Computed values

Compound  Space group  System  Theory  Remark  Result
Ba3ZrHf2O9  P4/mmm  at 3 GPa  DFT-PBEsol  -  mean atomic volume 14.1 Å3/atom
LaMnTiSn2  I-4m2  -  DFT-r2SCAN  doubtful  enthalpy of formation -0.50 eV per atom
MnRuI6  C2/m  -  mBEEF  -  magnetic moment per atom 0.79 μB/atom
Rh4Ni3PtGe4  P-43m  -  PET-OMAD-S (machine-learned potential)  -  mean atomic volume 14.5 Å3/atom
Sb4N6O  Pnnm  -  DFT-PBEsol  -  mean atomic volume 21.4 Å3/atom
InGeP  P6_3mc  -  DFT-PBEsol  -  D(E) averaged from about 0.2 eV below to about 0.2 eV above E_F 0.430 states/eV per atom
Nb2Ir2In  P4/mbm  on the lattice of Nb2Co2In  BEEF-vdW  -  D(E) averaged from about 0.2 eV below to about 0.2 eV above E_F 0.598 states/eV per atom
Mn3FeIr12  Im-3m  -  N12  -  calculated energy band gap 0.00 eV
Sr4Li4AsPBi2  P-6m2  -  DFT-PBEsol  -  electron effective mass m* 0.38 mₑ
Hf3Mn2Ag  P4/mmm  at 10 GPa  r2SCAN+rVV10  -  mean atomic volume 15.8 Å3/atom
C4N5Te3  P-1  -  PET-OMat-S (machine-learned potential)  doubtful: it includes the strain energy of another functional's geometry  enthalpy of formation 0.54 eV per atom
Mg6Zn4CdSi  Cmmm  -  PET-MAD-S 1.6 (machine-learned potential)  without LO-TO splitting  highest Γ-point phonon frequency 295 cm^-1
Sn2CdS3  I4/mmm  I4/mmm order  DFT-r2SCAN  -  D(E) averaged from about 0.4 eV below to about 0.4 eV above E_F 0.058 states/eV per atom
Bi4Ge3O12  I4/mmm  +3% uniaxial strain along [110]  r2SCAN+D3(BJ)  -  median of the energy distribution of optical transitions 7.014 eV; ΔE vs. the undeformed cell 6.995 meV atom⁻¹; uniaxial stress (tension positive) 6.373 GPa
ordered Sb2S0.5Se2.5  C2/m  -  PET-OMat-S (machine-learned potential)  -  softest optical mode frequency at q = 0 (negative if unstable) -89.48 cm^-1
La2Cd6SiGe  Amm2  -  PET-OMat-S (machine-learned potential)  without LO-TO splitting  highest Γ-point phonon frequency 291 cm^-1
ZnCu7  Fm-3m  -  rVV10  -  enthalpy of formation -0.03 eV per atom
LaRuMnSi2  I-4m2  -  DFT (LDA)  doubtful  softest optical mode frequency at q = 0 (negative if unstable) 140.5 cm^-1
MnFeCd  Pnma  -  SevenNet-l3i5 (machine-learned potential)  -  G_VRH 37.59 GPa; Young's modulus E in the Hill approximation 99.03 GPa; VRH Poisson's ratio 0.317; speed of sound (longitudinal, polycrystalline) 4.214 km s⁻¹; transverse sound velocity v_t of the polycrystalline aggregate 2.180 km s⁻¹; θ_D from the mean sound velocity 290.7 K
Ca4Ni4Al  C2/m  +1.5% biaxial strain in the (010) plane  HISS  -  ΔE vs. the undeformed cell 2.668 meV atom⁻¹; mean in-plane normal stress in the tension-positive convention 1.394 GPa
Al5N3PSb  R3m  -  OFR2  -  D(E) averaged from about 0.2 eV below to about 0.2 eV above E_F 0.160 states/eV per atom
Hf2Si  P-62m  -  TPSS  doubtful: it includes the strain energy of another functional's geometry  ΔE (vs. I4/mcm phase) 77.21 meV atom⁻¹
MgScRhPt  F-43m  -  DFT (LDA)  -  D(E) averaged from about 0.2 eV below to about 0.2 eV above E_F 0.485 states/eV per atom; mean magnitude of the group velocity on the Fermi surface 4.149 10⁵ m/s
Ti8SiC3  R-3m  +2.4% biaxial strain in the (10-10) plane  DFT-r2SCAN  -  mean atomic volume 15.4 Å3/atom